{"compound": "gaseous MgH(tBu)", "system": "name: (tert-butyl)hydridomagnesium", "method": "binary-encounter-Bethe (BEB) theory on Hartree-Fock orbitals with an ωB97M-V threshold", "remark": "not checked against measurements", "peak total electron-impact ionization cross section [Å²]": 14.7, "electron energy at the peak of the ionization cross section [eV]": 66}